First-principles data

When TmHo2Tl3Se6 [C2/m, monoclinic] is calculated with HSE06 (remark: 4f levels left out), the calculated band gap is 1.64 eV.
When LaAuAs [Cm] is calculated with HSE06, the calculated band gap is 0.00 eV.
We ran HSE06 on Ga2BaAs2 [P2_1/c, monoclinic] and found that its calculated band gap is 1.74 eV.
When Li3Tl3CdI8 [R-3m] is calculated with r²SCAN+rVV10, the calculated band gap is 2.07 eV.
We ran HSE06 on C15H14BrMnN2O3S [P-1, triclinic] and found that its calculated band gap is 3.66 eV.
When La6Sb4O12Se3 [Fd-3m, cubic] is calculated with HSE06, the calculated band gap is 1.76 eV.
When MoCoGe [Pnma] is calculated with r2SCAN, the calculated band gap is 0.00 eV.
We ran HSE06 on Sr4NaF10 [C2/m, monoclinic] and found that its calculated band gap is 3.44 eV.
When LaAg(SeO4)2 [P-1] is calculated with r2SCAN, the calculated band gap is 2.88 eV.
When K3Mn2PaSe6 [C2/m] is calculated with HSE06, the calculated band gap is 2.51 eV.
When YTeSe [Immm, orthorhombic] is calculated with HSE06, the calculated band gap is 0.00 eV.
We ran HSE06 on Pb2In(PO4)(P2O7) [P21/c] and found that its calculated band gap is 5.74 eV.
When ZnFeSn2O6 [P1] is calculated with HSE06, the calculated band gap is 1.15 eV.
Experimentally, Pt0.5Ni0.5 (alloy, disordered fcc, Fm-3m) has a band gap of 0 eV (a metal, no gap). When PtNi [Cmcm, orthorhombic] is calculated with HSE06, the calculated band gap is 0.00 eV.
We ran HSE06 on PtCs2Br4Cl2 [I4/mmm, tetragonal] and found that its calculated band gap is 2.18 eV.
When Mn4MgO8 [P-1, triclinic] is calculated with HSE06, the calculated band gap is 2.52 eV.